Computed values

1. ZrSe2I2 (space group C2/m, monoclinic), +2% biaxial strain in the (001) plane, other dimensions held: HSE06+D3(BJ) calculated energy band gap 1.80 eV
2. rock salt GaN (space group Fm-3m, cubic), -3% biaxial strain in the (111) plane: WC calculated energy band gap 0.73 eV; vs measured: unstrained GaN (hexagonal): band gap 3.51 eV (direct, extrapolated to 0 K)
3. CuSnPTe (space group R3m, rhombohedral): HSE12s calculated energy band gap 0.00 eV
4. Nb3Zn2 (space group I4/mmm, tetragonal): HSE calculated energy band gap 0.00 eV
5. YAu2Si2 (space group I4/mmm), +2.25% shear strain between [110] and [001]: HSE calculated energy band gap 0.00 eV
6. AgCuAl2Se4 (space group I-42m): HISS+SOC calculated energy band gap 2.23 eV
7. CsAlS2 (space group Ama2, orthorhombic): TPSSh calculated energy band gap 4.38 eV
8. Hf2SnPtSe8 (space group P2/m, monoclinic), -1.2% uniaxial strain along [100]: SCAN+rVV10 calculated energy band gap 0.00 eV
9. Al4AsSb3 (space group P-4m2, tetragonal), +2% uniaxial strain along [100], other dimensions held: RS-DDH calculated energy band gap 1.28 eV
10. ScZn2 (space group P6/mmm, hexagonal): HSE calculated energy band gap 0.00 eV
11. ScTi3N4 (space group Pm-3m): PBEsol+SOC calculated energy band gap 0.00 eV
12. MgSnPSb (space group I212121): HSE calculated energy band gap 1.06 eV